First-principles data

r2SCAN predicts that rhombohedral LaScAu4Zn2 [R-3m] has a plasma frequency of 4.78 eV, a rms Fermi velocity of 5.46 ×10⁵ m/s, a resistivity times mean free path of 13.1 ×10⁻¹⁶ Ω m², a lowest plasma frequency of 3.20 eV, a highest plasma frequency of 5.40 eV and a resistivity times mean free path along best axis of 10.6 ×10⁻¹⁶ Ω m². r2SCAN gives rhombohedral KTiS2 [R3m] a plasma frequency of 1.45 eV, a rms Fermi velocity of 2.44 ×10⁵ m/s, a resistivity times mean free path of 58.9 ×10⁻¹⁶ Ω m², a lowest plasma frequency of 0.21 eV, a highest plasma frequency of 1.77 eV and a resistivity times mean free path along best axis of 39.7 ×10⁻¹⁶ Ω m². r2SCAN predicts that orthorhombic Ti3NbSn2 [Cmmm] has a plasma frequency of 2.81 eV, a rms Fermi velocity of 3.09 ×10⁵ m/s, a resistivity times mean free path of 20.1 ×10⁻¹⁶ Ω m², a lowest plasma frequency of 2.59 eV, a highest plasma frequency of 3.05 eV and a resistivity times mean free path along best axis of 17.8 ×10⁻¹⁶ Ω m². r2SCAN gives monoclinic Sc2Ti4Ni3N3 [C2/c] a plasma frequency of 1.82 eV, a rms Fermi velocity of 1.59 ×10⁵ m/s, a resistivity times mean free path of 25.8 ×10⁻¹⁶ Ω m², a lowest plasma frequency of 1.64 eV, a highest plasma frequency of 1.99 eV and a resistivity times mean free path along best axis of 22.4 ×10⁻¹⁶ Ω m².